Computed values

gaseous RuOF by ωB97M(2)//PBE0-D3(BJ) (remark: a ground state's spin is unsure) -> energy of the quartet relative to the doublet 48.0 kJ/mol
gaseous Zr(OH) by ωB97M(2)//PBE0-D3(BJ) -> energy of the quartet relative to the doublet 30.7 kJ/mol